Crystal; Space group; System; Theory; Remark; Result
InGaZnO4; P2/m, no. 10; pair made of a N-for-O substitution and the Zn vacancy (N_O–V_Zn), cation-ordered cell, O site with 2 Ga + 2 Zn neighbours and average bond length 1.99 Å, M = 2 μB at charge +1, M = 1 μB at charge 0; r2SCAN meta-GGA; "one charge is never the lowest (negative U); from an extrapolated curve; such barriers missed their lab check, and real ones can be far lower"; "activation barrier for capture of an electron at charge +1, Marcus model 0.13 eV; ΔE_b for hole capture, q = 0 (classical, from potential energy curves along the configuration coordinate) 0.01 eV; non-radiative hole-capture barrier by Marcus theory, starting from charge state 0 0.01 eV"
cubic CdTe; -; Te self-interstitial (Te_i), spin magnetic moments of 1 and 0 μB in charge states +1 and 0, respectively; HISS; "other motions may carry the capture; such barriers missed their lab check, and real ones can be far lower"; activation barrier for capture of an electron at charge +1, Marcus model 1.01 eV
diamond cubic Si; Fd-3m; Ga on Si's site next to interstitial Fe, net spin 4 μB at charge +1 and 3 μB at charge 0; HISS; "the carrier changes its orbital on the way; such barriers missed their lab check, and real ones can be far lower"; non-radiative hole-capture barrier by Marcus theory, starting from charge state 0 0.18 eV
alpha-Al2O3; R-3c, no. 167; As-for-Al substitution (As_Al), spin magnetic moments of 0 and 1 μB in charge states 0 and -1, respectively; HSE06 hybrid DFT; "other motions may carry the capture; such barriers missed their lab check, and real ones can be far lower"; non-radiative hole-capture barrier by Marcus theory, starting from charge state -1 1.54 eV
cubic BAs; F-43m; Ti on B's site, net spin 0 μB at charge +1 and 1 μB at charge 0, in a metastable form at charge 0; r2SCAN meta-GGA; "it has rearranged away from the named sites; such barriers missed their lab check, and real ones can be far lower"; non-radiative hole-capture barrier by Marcus theory, starting from charge state 0 0.29 eV
monoclinic HfO2; -; pair made of a N-for-O substitution and the O vacancy (N_O–V_O), 4-fold Hf-coordinated O site (mean distance 2.20 Å) and 4-fold Hf-coordinated O site (mean distance 2.20 Å), total magnetic moment 1 μB for q = 0 and 0 μB for q = -1, metastable configuration for q = 0; HSE06 hybrid DFT; "the host also self-traps holes; such barriers missed their lab check, and real ones can be far lower"; non-radiative hole-capture barrier by Marcus theory, starting from charge state -1 2.37 eV
wurtzite GaN; P63mc; Zn on Ga's site next to a vacancy of Ga, net spin 2 μB at charge 0 and 3 μB at charge -1, in a metastable form at charge 0; HSE06 hybrid DFT; "the same atoms are lower as another defect; may be a broken-symmetry spin state; the spin is unsure; the carrier changes its orbital on the way; such barriers missed their lab check, and real ones can be far lower"; non-radiative hole-capture barrier by Marcus theory, starting from charge state -1 0.20 eV
α-quartz SiO2; P3221, no. 154; pair made of a F-for-O substitution and a Sn-for-Si substitution (F_O–Sn_Si), net magnetization 0 μB (q = +1), 1 μB (q = 0), metastable geometry for q = +1; DD-r2SCAN; "it has rearranged away from the named sites; one vibration describes it poorly; such barriers missed their lab check, and real ones can be far lower"; "activation barrier for capture of an electron at charge +1, Marcus model 0.91 eV; non-radiative hole-capture barrier by Marcus theory, starting from charge state 0 1.08 eV"
bixbyite In2O3; -; C-for-O substitution (C_O), spin magnetic moments of 0 and 1 μB in charge states +6 and +5, respectively; HISS; "it has rearranged away from the named sites; one charge is never the lowest (negative U); an unsure charge correction; the host also self-traps holes; from an extrapolated curve; such barriers missed their lab check, and real ones can be far lower"; non-radiative hole-capture barrier by Marcus theory, starting from charge state +5 0.54 eV
4H-SiC; -; pair made of a N-for-C substitution and the C vacancy (N_C–V_C), h and k C sites, moment 0 μB for q = +1 and 1 μB for q = 0, metastable structure for q = +1; DD-r2SCAN; such barriers missed their lab check, and real ones can be far lower; "activation barrier for capture of an electron at charge +1, Marcus model 0.59 eV; non-radiative hole-capture barrier by Marcus theory, starting from charge state 0 0.58 eV"
rutile SnO2; P42/mnm, no. 136; C-for-O substitution (C_O), net magnetization 1 μB (q = +5), 0 μB (q = +4), metastable geometry for q = +4; HISS; "it has rearranged away from the named sites; one charge is never the lowest (negative U); the same atoms are lower as another defect; an unsure charge correction; such barriers missed their lab check, and real ones can be far lower"; "activation barrier for capture of an electron at charge +5, Marcus model 0.21 eV; ΔE_b for hole capture, q = +4 (classical, from potential energy curves along the configuration coordinate) 0.14 eV; non-radiative hole-capture barrier by Marcus theory, starting from charge state +4 0.25 eV"
rutile TiO2; -; Pd-for-Ti substitution (Pd_Ti), spin magnetic moments of 1 and 2 μB in charge states -1 and -2, respectively; DD-r2SCAN; "depends on the cell's size; such barriers missed their lab check, and real ones can be far lower"; activation barrier for capture of an electron at charge -1, Marcus model 0.02 eV